Calculated properties

Formula & Space group & System & Theory & Remark & Result \\
\hline
orthorhombic ZnGeN2 & Pna21 & (100) surface, 13.8 Å film & PBE+D3 & doubtful: it includes the strain energy of another functional's geometry & surface energy 2.04 J/m2 \\
In$_{2}$BSbAs$_{2}$ & Cm, monoclinic & neutral boron-on-antimony antisite defect ($\mathrm{B_{Sb}}$), 30-atom supercell & PBE & - & computed gap between filled and empty levels 0.000 eV \\